DFT results

Crystal  Case  Theory  Remark  Result
the reaction CH3CH2O* → CH3CHO* + H* on Mo(110)  -  r2SCAN+rVV10//rev-vdW-DF2  the same calculation in rev-vdW-DF2 missed its lab check  forward activation barrier from the adsorbed reactant 0.82 eV
reaction IrCp(CO)* → Ir(Cp)* + CO* on Al/Ir-terminated IrAl(110)  -  rev-vdW-DF2  this method missed its lab check  forward activation barrier from the adsorbed reactant 0.12 eV
the reaction Ru(C2H5)* → Ru(CH3CH)* + H* on Ru(10-11)  -  optB88-vdW//rev-vdW-DF2  the same calculation in rev-vdW-DF2 missed its lab check  forward activation barrier from the adsorbed reactant 0.74 eV
*BHF2 → *BHF + *F over Ir(211)  -  rev-vdW-DF2  this method missed its lab check; only an estimate, as no saddle converged  forward activation barrier from the adsorbed reactant 0.36 eV; transition-state energy referenced to the vapor-phase reactant 0.14 eV
dissociation of adsorbed CH3C(CH3)O into adsorbed CH3CCH3 and an adsorbed O atom on Al-terminated γ-TiAl(110)  -  r2SCAN+rVV10//rev-vdW-DF2  the same calculation in rev-vdW-DF2 missed its lab check; the slab's lower magnetic state isn't used  forward activation barrier from the adsorbed reactant 0.23 eV; transition-state energy referenced to the vapor-phase reactant -1.37 eV
the reaction Ru(dmbd)(CO)3* → Ru(CH3C(CH)C(CH2)CH3)(CO)3* + H* on Ru/Si-terminated CsCl-type RuSi(110)  dmbd: 2,3-dimethylbutadiene  RPBE//rev-vdW-DF2  the barrier may be too low, as DFT didn't follow the whole path; the reactant is unbound in this method, so this means little  forward activation barrier from the adsorbed reactant 1.32 eV
the reaction AlH2(EtCp)* → AlH2* + (EtCp)* on Al/Co-terminated CoAl(110)  -  r2SCAN+rVV10//rev-vdW-DF2  the same calculation in rev-vdW-DF2 missed its lab check; the saddle has no imaginary mode on a rigid slab; the energy of spin polarization is rev-vdW-DF2's; the slab's lower magnetic state isn't used  forward activation barrier from the adsorbed reactant 0.72 eV; transition-state energy referenced to the vapor-phase reactant -3.89 eV
*CH3C(CH2)CH3 → *CH3C(CH)CH3 + *H over Rh(111)  -  rev-vdW-DF2  this method missed its lab check  forward activation barrier from the adsorbed reactant 0.40 eV; transition-state energy referenced to the vapor-phase reactant -0.89 eV
decomposition of adsorbed CH2OH to adsorbed CHOH and adsorbed H on the nitrogen-terminated (10-11) face of ε-TaN  -  r2SCAN+rVV10//rev-vdW-DF2  the same calculation in rev-vdW-DF2 missed its lab check  forward activation barrier from the adsorbed reactant 0.89 eV
SiF3I* → SiF2I* + F* on the Si-terminated (10-11) surface of hexagonal MoSi2  -  RPBE//rev-vdW-DF2  a lower path, on which other bonds change too, may exist; further bonds break past the saddle; the reactant is unbound in this method, so this means little  forward activation barrier from the adsorbed reactant 1.43 eV
reaction Cu(hfac)* → Cu(CF3C(O)CC(CF3)O)* + H* on Cu(111)  hfac: hexafluoroacetylacetonate  RPBE//rev-vdW-DF2  -  forward activation barrier from the adsorbed reactant 3.33 eV
elementary step cyclo[C(CHCH2)CHCHCHCH]* → cyclo[C(CHCH2)CCHCHCH]* + H* over Si-terminated IrSi(011) (lattice parameters b < a < c)  -  r2SCAN+rVV10//rev-vdW-DF2  the same calculation in rev-vdW-DF2 missed its lab check  forward activation barrier from the adsorbed reactant 1.31 eV
Ti(NH2)Cl4(ad) → Ti(HCl)(NH)Cl3(ad) on TiN(100) (N/Ti-terminated)  -  r2SCAN+rVV10//rev-vdW-DF2  the same calculation in rev-vdW-DF2 missed its lab check  forward activation barrier from the adsorbed reactant 1.48 eV
bond cleavage in Mo(NH2)F4* yielding Mo(NH2)F3* and F* on the Mo/N-terminated (001) facet of β-phase Mo2N  -  rev-vdW-DF2  this method missed its lab check  forward activation barrier from the adsorbed reactant 0.84 eV
surface dissociation step C2H4(ad) → 2 CH2(ad) on CoSi(100), Co/Si termination  -  rev-vdW-DF2  this method missed its lab check  forward activation barrier from the adsorbed reactant 1.09 eV; transition-state energy referenced to the vapor-phase reactant -0.23 eV
the reaction cyclo[CCHCHCHCH]* → cyclo[CCCHCHCH]* + H* on Al-terminated θ-CuAl2(001)  -  optB88-vdW//rev-vdW-DF2  the same calculation in rev-vdW-DF2 missed its lab check; the surface itself rearranges  forward activation barrier from the adsorbed reactant 1.24 eV